## boundary diffusion of S in hcp Ru along the (10-12)[1-210] symmetric tilt boundary
RPBE results
remark: the same calculation in r2SCAN missed its lab check
E_seg relative to the most stable bulk Ru site (negative = bound): -1.32 eV

## Ti3SiC2 (space group P63/mmc), Nb migration by the vacancy mechanism, on Si's site, paired with a vacancy of Si
r2SCAN results
remark: this method missed its lab check
Q at fixed vacancy concentration: 1.19 eV

## gas-phase dissociative ionization e⁻ + CrO2(OEt)2 → CrO(OEt)2 + O⁺ + 2 e⁻
r²SCAN-D4//ωB97X-D3(BJ) results
remark: not checked against measurements; the double hybrid and the other functionals disagree
thermodynamic threshold energy at 0 K: 19.02 eV

## (01-12) surface of InF3, reaction In(OH)* + 2 F* → In vacancy + InF2(OH)(g) at a top In atom (originally bonded to 6 F), 1.17 nm² supercell
r²SCAN+rVV10 results
remark: not checked against measurements
E_des(etch product): 5.22 eV

## Ge on Si's site near the interface of HfO2/SiO2 on Si(001), 1.2 Å into the amorphous SiO2 from interface 2, the first interface of SiO2 with HfO2, at a site bonded to 4 O, Fermi level at the VBM of Si, against Ge and Si
HISS results
remark: one site in one model; not checked against measurements
E^f (q = 0): 3.88 eV

## CH3CH2CH2(a) → CH3CHCH2(a) + H(a) on the Al-terminated (100) face of NiAl
optB88-vdW//rev-vdW-DF2 results
remark: not checked against measurements
reaction energy relative to isolated adsorbed species, without coadsorbate interactions: -0.43 eV

## CCHC* → CHC* + C* on O-precovered Rh(211) (19.7 O/nm²), supercell area of 1.07 nm²
harmonic transition-state theory on rev-vdW-DF2 results
remark: this method missed its lab check on clean surfaces' barriers; the surface itself rearranges; the layer rearranges into a higher form than its reference, and a lower one may exist; an adsorbed state may be short-lived; may include a further rebuilding of the surface
log₁₀(k_−1/s⁻¹), reverse step, per site with θ = 1 for each reacting adsorbate, T = 300 °C: -1.1

## GeSi3 (space group P-4m2), W on the Si site (W_Si), chemically ordered alloy, 1c position with a first shell of 4 Si at a mean radius of 2.36 Å
DD-RSH-CAM results
remark: spin-orbit coupling matters here, and is left out; less sure for a partly filled d or f shell; a charge may not be stable; this method missed its lab check
(0/-) defect level below the bottom of the conduction band: 0.03 eV

## BaTiO3-based perovskite alloy with 2 Na on the Ba sublattice and 2 Nb on the Ti sublattice per 8 formula units, a single quasirandom cell relaxed at zero stress, Cm, a ≤ b ≤ c in the pseudocubic frame, one domain at 0 K, clamped strain
LDA results
remark: the same calculation in r2SCAN+rVV10 missed its lab check; the cell is polar, so this may be a frozen ferroelectric's response
isotropic average of the static dielectric tensor: 112
static ε_r (E ∥ a): 146
static ε_r along b: 146
static dielectric constant along c: 46.1

## amorphous indium gallium zinc oxide with an atomic ratio of In:Ga:Zn = 3:2:1, O atom (bonded to 1 In and 2 Ga; to 2 In and 2 Ga without the defect; 2.85 Å from the defect) at an O vacancy (charge +2; the missing O was bonded to 1 In, 1 Ga and 2 Zn; nearest metals Ga at 2.3 Å, Zn at 2.3 Å, Zn at 2.5 Å, In at 2.6 Å and Zn at 3.1 Å)
HSE06 on r²SCAN geometries results
remark: such values missed their lab check; a learned potential made the glass; the sign means little, as η is near 1
¹⁷O NMR quadrupolar coupling parameter C_Q: 4.63 MHz

## porous OSG (SiCOH) network of composition Si27C18O45H54 with three Si atoms for every two methyl groups, reaction Si-CH3 + CH3OH → Si-OCH3 + CH4 of one molecule with one Si-CH3 bond, for a single bond of 1.84 Å chosen as representative, the attacked Si having 3 O and 1 C nearest neighbours and the leaving C having 3 H and 1 Si at 109°, 111° and 112° to the bond, molecule adjacent prior to reaction
r²SCAN+rVV10 results
remark: the glass is a bond-switching model
Bader charge on the attacked Si atom: 3.15 e
Bader charge on the leaving C atom: -0.72 e
Bader charge on the O atom of the molecule: -1.18 e
partial charge (Bader) on the transferred H: 0.62 e

## adsorbate-free hexagonal-phase La2O3(0001), ordered monolayer of the amine C4H11N (R-NH2 → RNH2*, R = butyl), 2.99 molecules/nm², 2 per cell
r²SCAN+rVV10 on rev-vdW-DF2 geometries results
remark: not checked against measurements
average reaction energy per adsorbate (uncoated surface and gas as reference, negative = favourable): -1.06 eV

## rutile SnO2, Cu on the Sn site (Cu_Sn), 1 × 10^20 defects per cm^3, each with charge -1 and 2 unpaired electrons, no scattering by free carriers, mean over crystal directions
r²SCAN + T-matrix and Boltzmann transport results
remark: this method missed its lab check on dopants that give free carriers; the defect's scattering is probably a little low; leaves out scattering by the defect's spin or reorientation
reduction in lattice thermal conductivity at 300 K: 14 %
defect-induced thermal resistivity at 300 K: 3.6 m K/kW

## AlN (space group P63mc), Al vacancy at the perfect basal screw dislocation, Burgers vector 1/3⟨11-20⟩, line along ⟨11-20⟩, core structure: shuffle set, in the middle of a six-membered ring, one defect per 12.4 Å of line
HSE06 on r²SCAN geometries results
remark: not checked against measurements
thermodynamically stable defect charge state at the core, midgap Fermi level: -1 e
equilibrium charge state q in the bulk for E_F = E_VBM + E_g/2: -3 e
charge transition level ε(+3/+2) at the dislocation core, relative to the bulk VBM: 0.77 eV
charge transition level ε(+2/0) at the dislocation core, relative to the bulk VBM: 1.26 eV
charge transition level ε(0/-1) at the dislocation core, relative to the bulk VBM: 2.05 eV
charge transition level ε(-1/-3) at the dislocation core, relative to the bulk VBM: 3.19 eV

## 4H-SiC, H–Cl defect pair (H_i–Cl_C), quasi-cubic C site, spin moment 0 μB in charge state +2 and 1 μB in charge state +1
HISS results
remark: such values missed their lab check
vertical transition energy for radiative electron capture, initial charge state +2: 0.55 eV
vertical optical ionization energy, electron to the conduction band, initial charge state +1: 1.85 eV
vertical luminescence energy for valence-band hole capture, initial defect charge +1: 1.83 eV
E_abs for hole photoemission to the valence band from q = +2 (vertical): 3.13 eV

## initially bare Mo(110), then modified (added F: 3.6 per nm²), recoil ejection of MoF from the surface, kick along the outward normal to the group MoF as a whole with ligands that it shared with its neighbours, which has 10 Mo-Mo and 2 F-Mo bonds to the surface and whose Mo lies 1.43 Å below the highest atom, 0.84 nm² cell at 0 K, one trajectory after a recoil of 9.093 eV
r²SCAN molecular dynamics results
pull-back force on MoF at 14.61 fs: 3.61 eV/Å
pull-back force on MoF at 29.61 fs: 3.32 eV/Å
pull-back force on MoF at 46.19 fs: 2.24 eV/Å
pull-back force on MoF at 64.3 fs: 2.22 eV/Å
pull-back force on MoF at 85.42 fs: 2.07 eV/Å
pull-back force on MoF at 114.84 fs: 1.53 eV/Å